Simulation summary

Formula & Space group & Method & Remark & Result \\
\hline
trigonal SrAlGeH & P3m1 & DFT-HSE06 & - & calculated band gap 1.22 eV \\
Cu3SbS4 & Pmn21 & r2SCAN+rVV10 & 39% if the elements aren't told apart & surface area fraction of the dominant form on the equilibrium crystal shape 25 % \\